Task: estimate the rev-vdW-DF2 result for the band of the symmetric C-H stretch of CH3 bonded to Ga (mixed with the symmetric C-H stretch of CH3 bonded to Si; 2 modes per cell) at the reacting site after the step Ga(CH3)3(g) → Ga(CH3)2* + CH3* (at two bonded surface atoms (bare Si and bare Si)) on otherwise hydrogen-terminated Si(110) surface (slab model with a cell area of 1.3 nm²) (remark: the product may have lower forms).
Answer: harmonic band position averaged over modes with intensities as weights 2937 cm^-1

Q: What does a mean-field microkinetic model on RPBE//rev-vdW-DF2 (worse than guessing on published processes) give for thermal ALD of W on W(110) from WCl6, then Si2H6 (doses: 10 Pa for 2 s then 100 Pa for 10 s, with 5 s purges) (remark: this model missed its lab check; some by-products' volatility is assumed; no growth of W; that may be false, as this functional puts deposition too far uphill)?
A: The net W gain per ALD cycle at a substrate temperature of 100 °C is 0.00 atoms/nm² and the net W gain per ALD cycle at a substrate temperature of 200 °C is 0.00 atoms/nm².

Task: estimate the r2SCAN meta-GGA result for an O atom (bonded to 2 Ga and 1 Zn; 2.82 Å from the defect) at an O vacancy holding one H (charge +1; as H on metal; the missing O was bonded to 3 Ga; nearest metals Ga at 1.6 Å, Ga at 2.7 Å, Ga at 3.2 Å, Ga at 3.4 Å and Zn at 3.4 Å) in amorphous ternary oxide containing gallium and zinc in a mole ratio of 2 to 1 (remark: such values missed their lab check; a learned potential made the glass).
Answer: nuclear quadrupole coupling constant C_Q of ¹⁷O 4.95 MHz and EFG asymmetry parameter η 0.76

Q: What does r²SCAN on HSE06 geometries give for B replacing Mg paired with N replacing O in MgO (spin-1/2 center with charge -1, near-Cs symmetry) (remark: this charge is never the stable one)?
A: The N↑ − N↓ summed over all B atoms is 0.67 electrons, the N↑ − N↓ summed over all Mg atoms is 0.05 electrons, the N↑ − N↓ summed over all N atoms is 0.04 electrons and the N↑ − N↓ summed over all O atoms is 0.24 electrons.

Q: What does r²SCAN+rVV10 give for layered hexagonal (held flat) GaN with Ca on 8.33% of the cation sites and Ti on 8.33% of the cation sites (clamped to the wurtzite phase's (0001) plane at -2% biaxial strain, one quasi-random Ga40Ca4Ti4N48 cell)?
A: The effective number of nearest neighbors of N is 3.0 and the average bond distance of N to its bonded neighbors is 1.849 angstrom.

Task: estimate the PBEsol on r²SCAN geometries result for vacancy-mediated migration of Au in RhSi in Pnma (at a Si lattice site with a paired Si vacancy, cell axes ordered b < a < c) (remark: not checked against measurements; activation energies built on it missed their lab check).
Answer: activation energy for migration in the [010] direction 0.82 eV, upper bound on the barrier to 3D long-range migration, Em 2.19 eV and energy of the highest solute–vacancy exchange transition state above the lowest-energy solute–vacancy pair 0.23 eV

Task: estimate the r²SCAN molecular dynamics result for the recoil ejection of AlF from the surface of (100) surface of aluminum, initially bare, with 9.4 fluorine atoms added per square nanometer (AlF given 10.63 eV along the outward surface normal as one unit, bound by 4 Al-F bonds, Al 2.09 Å beneath the top atom, 1.27 nm² cell, T = 0 K, one MD run, leaving fragment counted as the kicked atoms and any ligands that stayed on them, without those that detached) (remark: may be off, as the trajectory didn't conserve energy well).
Answer: elevation gain of the departing fragment at 93.62 fs 3.52 angstrom, elevation gain of the departing fragment at 117.09 fs 4.02 angstrom, elevation gain of the departing fragment at 146.97 fs 4.53 angstrom, elevation gain of the departing fragment at 177.29 fs 5.03 angstrom, elevation gain of the departing fragment at 209.41 fs 5.52 angstrom and elevation gain of the departing fragment at 268.2 fs 6.01 angstrom

Q: What does HSE06+D3(BJ)//r²SCAN+rVV10 give for a single Pd adatom on clean InP(110) (not restricted to non-reactive adsorption) (remark: the same calculation in r2SCAN+rVV10 missed its lab check; an atom lies within the surface; it reacts with the surface, and a lower structure may well be missing)?
A: The −E_ads, relative to the free atom (positive for stable adsorption) is 3.44 eV.